{"formula": "monoclinic hafnium oxide", "sg": "P21/c", "case": "complex of a Ba dopant on a Hf site and a Ba dopant on a Hf site, charge -1, spin 1/2, about C1 symmetry, nucleus: Hf with 7 O at 2.03 to 2.23 Å, 6.57 Å from the atom with the most spin", "xc": "DFT-HSE06", "remark": "this charge is never the stable one; the isotropic part lacks core polarization", "principal ¹⁷⁷Hf hyperfine value (smallest in size) [MHz]": 2.66, "principal ¹⁷⁷Hf hyperfine value (middle in size) [MHz]": 2.71, "principal ¹⁷⁷Hf hyperfine value (largest in size) [MHz]": 3.35}